Simulation summary

- FeCo4Ni4 (space group I4/mmm), (301) surface: DFT-r2SCAN surface energy 2.25 J/m^2
- Ti2GeSi3 (space group C2221): DFT-PBEsol enthalpy of formation -0.61 eV per atom